DFT results

Calculations on a (010) slab of beta-molybdenum monoboride (space group Cmcm, orthorhombic) with RPBE yield a CO adsorption energy (RPBE) of -1.40 eV.
Calculations on a (100) slab of V₂Cr₂C₃ (space group C2/m, monoclinic) (slab: large) with RPBE yield a CO adsorption energy (RPBE) of -1.913 eV.
Calculations on a (0001) slab of HfTi₃ (space group P6₃/mmc, hexagonal) (slab: large) with RPBE yield a CO adsorption energy (RPBE) of -2.836 eV.
With RPBE, we obtain for a (112) slab of MnFePd₆ (space group P4/mmm, tetragonal) a CO adsorption energy (RPBE) of -0.87 eV.